Compound  Case  Functional  Mean internal parameter u
wurtzite Al0.75Sc0.25N with Hf on 6.25% of the cation sites and compensating vacancies on 2.08% of the cation sites  (0001) film at 0% biaxial strain, one quasi-random Al32Sc12Hf3N48 cell  r2SCAN+rVV10  0.4039